We ran PBEsol on FeCo8 (I4/mmm) (+0.8% [100] uniaxial strain) and found that its magnetic moment is 1.71 μB/atom.